First-principles data

## gas-phase abstraction step [Ir(EtCp)(CO)2] + OH → [Ir(cyclo[C(CHCH3)CHCHCHCH])(CO)2] + H2O
ωB97X-D3(BJ) results
Δ_rS(298 K, 1 bar): 21.0 J/(mol K)
zero-point energy correction to the reaction enthalpy: -4.2 kJ mol⁻¹

## amorphous In-Ga-Zn oxide (In:Ga:Zn = 3:2:1), defect-free, quenched sample 6
r2SCAN ΔSCF results
remark: such values missed their lab check; a learned potential made the glass
shift of the mean ΔBE (O 1s − In 3d) from its value in crystalline In2O3: 0.08 eV
shift in mean XPS binding energy difference (O 1s − Ga 2p), referenced to crystalline β-phase Ga2O3: -0.41 eV
shift of the mean ΔBE (O 1s − Zn 2p) from its value in crystalline ZnO: -0.42 eV

## β-Si3N4(0001) with 6.0 NH2 and 6.0 NH per nm², after 6.0 exchanges per nm² of NH2 for Cl, one impact of a neutral 50 eV Ar atom, incident along the normal, on a line that passes 0.08 Å from H 0.7 Å above the top and 0.49 Å from N 0.1 Å below the top, slab at 0 K
PBEsol on r2SCAN geometries results
remark: not checked against measurements; a longer run might end differently; one trajectory, not a mean
post-impact energy of the relaxed slab and all species leaving it, kinetic energy excluded, with respect to the original slab and the isolated projectile: 9.69 eV

## clean GaSb(110), reaction CCl4(g) → CCl3* + Cl* (dissociative adsorption; CCl3 goes to the Sb atom and Cl to the Ga atom) at two bonded surface atoms (bare Ga and bare Sb), 1.58 nm² cell
rev-vdW-DF2//r2SCAN+rVV10 results
remark: not checked against measurements
binding energy before reaction (negative if bound): -0.36 eV
reaction energy relative to the separated reactants: -1.88 eV

## O interstitial near the o-Hf0.5Zr0.5O2(100)/a-SiO2 interface, interface 1, 1.2 Å into a-SiO2, charge +2: bonded to 1 O + 1 Si, charge -2: bonded to 1 Hf + 1 Si
HISS results
remark: one site in one model; shallow levels aren't counted; includes a wider rearrangement of the stack; the defect moves or rebonds away from this site; its depth differs with its charge
thermodynamically stable charge state at E_F = E_VBM of orthorhombic Hf0.5Zr0.5O2: 2 e
stable charge state with the Fermi level at the CBM of orthorhombic Hf0.5Zr0.5O2: -2 e

## CH3NH2 adsorbed on the ZrAl3(110) surface, D0₂₃ structure, Al-terminated
rev-vdW-DF2 results
remark: this method missed its lab check on binding energies
G_ads (harmonic), 10 Pa, 200 °C: 0.11 eV
G_ads (harmonic), 10 Pa, 300 °C: 0.36 eV
G_ads (harmonic), 10 Pa, 400 °C: 0.60 eV

## surface-bound CH3N(CH2)CH3 on aluminum-terminated Ni2Al3(10-11)
rev-vdW-DF2 results
q_ads (Bader): -0.85 e
ΔΦ upon adsorption (1 adsorbate per 1.21 nm²): -0.63 eV
highest harmonic vibrational frequency of the adsorbate: 3013 cm-1

## the aqueous cleavage of the Si-C bond of Si(OH)2F-CH2SiH3 (a cluster model of SiC or SiCO) by NH2O⁻, 3 further explicit waters, etchant at 1 mol/L, associative path
ωB97M-V/C-PCM//B3LYP-D4 results
remark: this method missed its lab check
relative Gibbs energy of the pre-reactive complex (25 °C, separated reactants as zero): -41.5 kJ mol⁻¹
first transition-state Gibbs energy referenced to infinitely separated reactants (silicon–oxygen bond formation and 2 hydrogen transfers, 25 °C): 26.8 kJ mol⁻¹
Gibbs free energy at 25 °C of adduct intermediate Int1 referenced to the infinitely separated reactants: -22.0 kJ mol⁻¹
Gibbs energy of the Si–O bond-forming transition state (TS2) at 25 °C measured from the reactants at infinite separation: 50.2 kJ mol⁻¹
Gibbs free energy of the second intermediate (adduct) relative to the separated reactants at 25 °C: 37.1 kJ mol⁻¹
relative Gibbs free energy G_rel of TS3 versus separated reactants, Si-C bond breaking and H transfer, 25 °C: 100.7 kJ mol⁻¹

## indium gallium oxide (amorphous, 2 In per 1 Ga), Ga atom (bonded to 4 O; 3.82 Å from the defect) at interstitial H (charge -1; as H on metal; nearest metals In at 1.9 Å, In at 2.0 Å, In at 2.3 Å, Ga at 3.2 Å and In at 3.3 Å)
HSE06 on r2SCAN geometries results
remark: such values missed their lab check; a learned potential made the glass; usually not the lowest form at this charge
⁷¹Ga quadrupolar coupling constant C_Q: 13.1 MHz

## HfO2 + 6.25 at.% Al + 6.25 at.% Ta (cation basis), orthorhombic Pbca, antipolar, on a (001) polar-phase template at 0% epitaxial strain, in its own energetically favored orientation, one Hf28Al2Ta2O64 quasirandom configuration
HSE06 on r2SCAN+rVV10 geometries results
remark: not checked against measurements
energy referenced to the polar Pca21 film: 13.8 meV per formula unit

## tetragonal molybdenum disilicide (MoSi2) (space group I4/mmm), suspended (101)-oriented film, 1.19 nm in thickness,, atomic layers: 12, termination: Si on Mo (both surfaces), as-cut outer layer spacing: 0.99 Å, adsorbate: Cl (ordered, top surface), coverage: 7.4 atoms/nm²
r²SCAN results
density of states at the Fermi energy per conductor atom: 0.218 states/(eV atom)

## hydroxylated monoclinic HfO2(001), with 7.6 bridging OH per nm², surface Hf atom (bonded to 6 O, and to As of the adsorbate; 1.1 Å below the adsorbate-free surface's top heavy atom) beside intact adsorbed AsH3, coverage 0.95 per nm²
r2SCAN ΔSCF on r2SCAN+rVV10 geometries results
remark: its lab check passed, but had no case like this; its calibration, in a metal, may not carry over; less sure for a transition metal in a compound
Hf 4f7/2 BE (vs. E_vac of the adsorbate-free surface, one-point calibration to experiment): 21.35 eV

## the transition state of the gas-phase protolysis InHCl2 + H2 → InH2Cl + HCl, singlet path
ωB97X-D3(BJ) results
forming H–Cl bond length: 1.51 angstrom
BO_Mayer(H–Cl) of the forming bond: 0.52

## bilayer heterojunction with a PtSe2 top layer and a polar CuBiP2S6 bottom layer, (√3×√3)R30° on (1×1), polar layer strained to fit, with PtSe2 on its Cu-free face and its dipole pointing away from that face
HSE06-D3(BJ) on r2SCAN+rVV10 geometries results
remark: not checked against measurements
electrostatic potential step ΔV (upper minus lower vacuum): -0.333 V

## (10-10)-oriented AlN with one Al–NH2 bond per surface Al and one N–H bond per surface N, etch step *Al + *NH2 + HCl(g) → *Al-Cl + NH3(g) (HCl turning NH2 into NH3; once the site has reacted with 1 HCl), periodic slab with a lateral area of 0.93 nm²
RPBE//r2SCAN+rVV10 results
remark: not checked against measurements; other bonds change too
reaction energy E_rxn (separated reactants to separated products, best of the sites sampled): -0.43 eV

## cubic boron arsenide (space group F-43m), Li substitutional on B
r2SCAN with HSE06 band edges results
transition level ε(-1/0) measured from the VBM: 0.47 eV
transition level ε(-1/0) measured down from the CBM: 1.36 eV
transition level ε(-2/-1) measured from the VBM: 1.01 eV
transition level ε(-2/-1) measured down from the CBM: 0.82 eV

## In at the symmetric [1-210] tilt grain boundary with (20-21) boundary plane in hcp Ru, 0.72 nm² per solute atom
r²SCAN results
remark: not checked against measurements; the host has moments that may be an artifact
E_seg^FS (substitutional site in bulk Ru → most stable site on either fracture surface, negative = bound): -2.70 eV

## Si2N2O (space group Cmc21), C on N's site next to C on N's site, charge 0, spin 1, about C1 symmetry, nucleus: Si with 1 O at 1.63 Å, 2 N at 1.72 to 1.73 Å and 1 C at 1.80 Å, 3.55 Å from the atom with the most spin
r2SCAN on HSE06 geometries results
local spin population from Voronoi analysis: 0.014 electrons

## CaF2(111), reaction Ca(Me2amd)* + F* → Ca vacancy + CaF(Me2amd)(g) (Me2amd = N,N'-dimethylacetamidinate) at a top Ca atom (originally bonded to 7 F), lateral cell area of 1.52 nm²
RPBE//r2SCAN+rVV10 results
remark: not checked against measurements
energy change on desorption of the etch product: 3.12 eV

## amorphous mixed oxide of indium, gallium and zinc in the atomic proportions 2:3:1, O atom (of a hydroxyl; neighbours Ga at 1.88 Å (which has 4 O), In at 2.15 Å (6 O); H at 0.988 Å; 0.99 Å from the defect) at interstitial H (charge +1; as a hydroxyl; nearest metals Ga at 2.4 Å, In at 2.5 Å, Ga at 2.5 Å, Ga at 2.8 Å and Ga at 3.0 Å)
r2SCAN ΔSCF results
remark: a learned potential made the glass; includes a lasting rearrangement of the glass; without the cell's charged background, about 0.2 eV higher per unit of positive charge
core-electron binding energy shift ΔCEBE of O 1s from the O mean in the defect-free film: 1.64 eV

## an extra Ag atom in hydrogenated amorphous silicon carbide (SiC:H) with 42% H, Fermi level at mid-gap
r²SCAN results
remark: not checked against measurements; the glass is a bond-switching model; no lower charge was tried
most stable charge state: -1 e

## rutile titanium dioxide, Os substitutional on Ti, charge +3, spin 1/2, about D2h symmetry, nucleus: Os with 6 O at 1.84 to 1.88 Å, part of the defect and with the most spin
DD-PBE0 on HSE06 geometries results
local spin population from Voronoi analysis: 0.647 electrons

## monoclinic zirconia, complex formed by a Ca substitutional on Zr and a Cl substitutional on O, charge -2, spin 1/2, on the O site with 3 Zr at a mean 2.09 Å, about C1 symmetry, nucleus: Ca with 6 O at 2.21 to 2.45 Å and 1 Cl at 2.66 Å, part of the defect, 3.63 Å from the atom with the most spin
PBEsol on HSE06 geometries results
⁴³Ca quadrupolar coupling constant C_Q: -2.61 MHz
local spin population from Voronoi analysis: 0.001 electrons

## TiSi2O6 in non-crystalline form, one He atom, at one cell's bottleneck, in a ring of 3 Ti, 3 Si and 6 O atoms, centred 2.26 Å from the nearest atom of the undisturbed glass, closest contact He to O 2.40 Å
rev-vdW-DF2 on r2SCAN+rVV10 geometries results
remark: not checked against measurements; a learned potential made the glass; counted from a lower form of the glass
diffusion activation energy E_D (maximum along the most favourable pathway through the glass, measured from the most stable site): 0.34 eV